Computed values

We ran DFT (r2SCAN) on Ta$_2$Au$_3$ (Fmmm) and found that its volume per atom is 17 Å³/atom.